{"compound": "NaZnAs", "space_group": "P4/nmm", "system": "substrate: InP(001)", "method": "r2SCAN", "lattice mismatch strain with the InP(001) substrate at the best simple match [%]": 0.8, "misfit strain for the best symmetry-preserving match to InP(001) [%]": 0.8, "MCIA on InP(001) (mismatch ≤ 2%) [Å²]": 17}